Compound  Case  Method  Remark  Segregation energy at the most favorable site relative to the corresponding bulk CuAl<sub>2</sub> site, negative if segregating [eV]
Ag substituting for Al at the Σ5 (310)[001] symmetric tilt grain boundary in θ-CuAl2  1.1 solute atoms per nm²  r2SCAN meta-GGA  not checked against measurements; may include another fault beside the boundary  -0.49